{"compound": "H-terminated Si(110) with one H per top-layer Si atom", "system": "etch step (*Si)(*SiH)SiF2 + F(g) → (*SiH)SiF3 + *Si• (F• breaking the Si-Si back bond; once the site has reacted with 1 HF), surface unit cell of 1.25 nm²", "method": "r2SCAN+rVV10", "remark": "not checked against measurements", "reaction energy ΔE_r from the isolated reactants to the product [eV]": -4.62}
{"compound": "amorphous In-Ga-Zn-O (In:Ga:Zn = 2:1:1)", "system": "O atom (bonded to 2 In and 2 Zn at 1.95 to 2.21 Å), defect-free, melt-quenched sample 5", "method": "r2SCAN meta-GGA", "remark": "such values missed their lab check; a learned potential made the glass", "oxygen-17 quadrupolar coupling C_Q [MHz]": 0.94, "EFG tensor asymmetry": 0.47}
{"compound": "originally adsorbate-free Ge(100) with buckled dimer rows in p(2×2) order, with 3.1 Br nm⁻² added by adsorption", "system": "surface unit cell of 1.28 nm²", "method": "HSE06//r2SCAN+rVV10", "remark": "r2SCAN+rVV10 missed its lab check on level shifts", "valence-band maximum (VBM) of the upper half-slab on the absolute vacuum scale [eV]": -5.92, "E_CBM − E_vac for the slab's top half [eV]": -4.83}
{"compound": "low-density non-crystalline InGaZnO4 (mass density 5.53 g/cm³)", "system": "O atom (bonded to 3 In and 1 Zn; 3.10 Å from the defect) at an O vacancy holding two H (charge +2; as one H on metal and a hydroxyl; the missing O was bonded to 2 In, 1 Ga and 1 Zn; nearest metals Ga at 1.7 Å, Zn at 2.0 Å, In at 2.6 Å, In at 2.9 Å and Ga at 3.1 Å)", "method": "HSE06 on r2SCAN geometries", "remark": "such values missed their lab check; a learned potential made the glass", "oxygen-17 quadrupolar coupling C_Q [MHz]": -2.17}
{"compound": "Pt(111), with a quarter layer of O in fcc hollows (2×2)", "system": "reaction Ru(dmbd)(CO)3 → Ru(dmbd)(CO)2* + CO* (dissociative adsorption; dmbd = 2,3-dimethylbutadiene), 1.07 nm² cell", "method": "rev-vdW-DF2//r2SCAN+rVV10", "remark": "not checked against measurements", "binding energy before reaction (negative if bound) [eV]": -1.23, "overall reaction energy, from the separated reactants to the product [eV]": -1.73}
{"compound": "clean (110) surface of molybdenum", "system": "Si atom (bonded to O and 3 C) of intact adsorbed SiMe3(OMe), adsorption density 0.89 nm⁻²", "method": "RPBE ΔSCF on r2SCAN+rVV10 geometries", "remark": "its lab check passed, but had no case like this; the hole is probably overscreened in this small cell", "Si 2p3/2 binding energy (referenced to the Fermi level, calibrated to one measured line) [eV]": 101.70}
{"compound": "Br loss from SiBrI2* to give SiI2* and Br* on Si-terminated C49-TiSi2(021) (a axis shortest, b axis longest)", "method": "harmonic transition-state theory on rev-vdW-DF2", "remark": "this method missed its lab check on barriers; an adsorbate has partly split; the barrier may be far too high, as the path may not begin at the reactant's lowest pose; an earlier saddle may be higher", "log10(k_rev/s⁻¹) at 300 °C, per site at unit coverages": 2.9}
{"compound": "TaC (tantalum(IV) carbide)", "space_group": "Fm-3m", "system": "cleavage fracture on (100) planes, cleavage across an interplanar gap of 2.23 Å, exposing Ta and C atoms on each side", "method": "PBEsol on rescaled r2SCAN geometries", "remark": "not checked against measurements", "relaxed W_sep (1×1 cell, total for the two surfaces) [J m⁻²]": 3.63, "rigid W_sep (both faces together, unrelaxed) [J m⁻²]": 4.50, "rigid-block cohesive strength estimated at the separation of maximum traction in r2SCAN [GPa]": 39.4}
{"compound": "bulk Ni", "space_group": "Fm-3m", "system": "etch reaction Ni(s) + 2 PF3(g) → Ni(PF3)2(g)", "method": "rev-vdW-DF2//r2SCAN+rVV10", "remark": "only r2SCAN+rVV10 has a lab check's verdict", "ΔE_rxn per atom removed (overall reaction) [eV]": 1.07}
{"compound": "aqueous reaction CH3COOH + Al(OH)2(NHAl(OH)2(H2O))(H2O) → Al(OH)2(OC(O)(CH3))(H2O) + Al(OH)2(NH2)(H2O)", "system": "1 mol dm⁻³ in pure water, undissociated forms, no explicit solvent", "method": "LC-ωPBE-D3(BJ)/SMD//B3LYP-D4", "remark": "checked against only a few measurements", "G(products) − G(reactants) at 25 °C [kJ mol⁻¹]": -40.6}
{"compound": "Ge_Si in TaSi2(10-12) (Si termination, depth 1.9 Å)", "method": "r2SCAN+rVV10 on rescaled rev-vdW-DF2 geometries", "remark": "the same calculation in rev-vdW-DF2 missed its lab check on pure metals", "substitution energy of Ge for Si relative to bulk Ge and bulk Si [eV]": 0.54, "segregation energy E_seg with respect to the same type of site at a depth of 4.2 Å (negative if this site is favoured) [eV]": 0.08}
{"compound": "the gas-phase silylation RhCp(CO)2 + SiH4 → Rh(SiH3)(CO)2 + CpH", "method": "ωB97M-V//ωB97X-D3(BJ)", "Eckart κ(T) for the highest transition state at T = 100 °C": 1.5, "Eckart κ(T) for the highest transition state at T = 200 °C": 1.3, "Eckart κ(T) for the highest transition state at T = 300 °C": 1.2, "Eckart κ(T) for the highest transition state at T = 400 °C": 1.1}
{"compound": "H loss from adsorbed H2O to give OH* and H* on the Al/Ni termination of NiAl(110) after preadsorption of 10.7 O atoms nm⁻²", "system": "0.94 nm² surface supercell", "method": "rev-vdW-DF2", "remark": "this method missed its lab check on clean surfaces' barriers; the surface itself rearranges; the barrier may be too high, as the path starts above the reactants' lowest state", "transition-state energy relative to the adsorbed reactant [eV]": 1.09}
{"compound": "ScRuP", "space_group": "P-62m", "system": "r2SCAN structure", "method": "HSE06 + Boltzmann transport with a constant mean free path", "remark": "the same calculation in r2SCAN missed its lab check; so anisotropic that a polycrystal's value can lie far from the mean", "apparent carrier concentration from the magnitude of the mean Hall coefficient at 295 K [×10²² cm⁻³]": 0.508, "Hall mobility per nm of mean free path at 295 K [cm²/Vs]": 6.67}
{"compound": "gas-phase formation of BClF2 and HF from BF3 and HCl by protonolysis", "method": "ωB97X-D3(BJ)", "reacting B-F bond length in reactant 1 [Å]": 1.32, "B-F Mayer BO (reacting bond, reactant 1)": 1.25, "first reactant's Hirshfeld charge on boron [e]": 0.43, "reacting H-Cl bond distance in reactant 2 [Å]": 1.28, "Mayer bond order of the reacting H-Cl bond in the second reactant": 0.99}
{"compound": "β-MgPd3", "space_group": "Pm-3m", "system": "at the r2SCAN equilibrium geometry", "method": "HSE06 + Boltzmann transport with a constant relaxation time", "remark": "the same calculation in r2SCAN missed its lab check on Hall coefficients for a constant mean free path", "low-field Hall coefficient R_0 at T = 295 K [×10⁻¹⁰ m³/C]": -1.59}